GeSi5N8 (space group Pm, #6) (+2.25% (001) biaxial strain, out-of-plane dimension fixed) was studied in MACE-MPA-0+D3(BJ) (machine-learned potential), where its strain energy equals 17.83 meV per atom and its average in-plane stress (tensile positive) equals 11.20 GPa.

rock salt MgS was studied in optB88-vdW, where its direction-averaged hole mass m_h (harmonic mean) equals 0.513 m_e.

Within LDA, Mg3Al2N4 (space group C2/c, #15) is found to have a calculated E_g (direct) of 2.839 eV.

Within PBEsol, Ni5AuZn6 (space group Pmmm, #47) (remark: without LO-TO splitting) is found to have a maximum zone-center phonon frequency (no LO-TO splitting) of 254 cm-1.

Within PBE, SnSiO4 (space group P21) (+3% biaxial strain in the (001) plane) is found to have a strain energy of 3.394 meV per atom and an average in-plane stress (tensile positive) of 0.981 GPa.

NaFeSn2O6 (space group C2/c, #15) (biaxially strained by +0.8% in the (001) plane) was studied in MACE-MPA-0 (machine-learned potential) (remark: not the ground state), where its cell volume per atom equals 14.5 Å3/atom.

Within HSE06, β-Mg3As2 (space group P-3m1, #164) is found to have a calculated E_g (direct) of 1.709 eV. As measured, Mg3As2 (cubic, Ia-3) has a band gap of 2.6 eV.

Within PET-OMat-S (machine-learned potential), NiW (space group Pmm2, #25) is found to have a cell volume per atom of 13.5 Å3/atom.

Within PBEsol, PbGe2Te3 (space group P-3m1, #164) (remark: without LO-TO splitting) is found to have a maximum zone-center phonon frequency (no LO-TO splitting) of 159 cm-1.

Within PBE, LiAg3Cl4 (space group C2/m, #12) is found to have a heat of formation of -0.78 eV/atom.

MgZnO2 (space group R-3m, #166) was studied in SevenNet-l3i5 (machine-learned potential), where its heat of formation equals -2.00 eV/atom.

A 2D sheet of AlGaCdS4 (cell parameters taken from AlGaMgS4) was studied in PBE, where its mean nearest-neighbour distance equals 2.389 Å, its vertical distance between the top and bottom atoms equals 9.612 Å and its avg. NN distance at the Cd site (3 neighbors) equals 2.429 Å.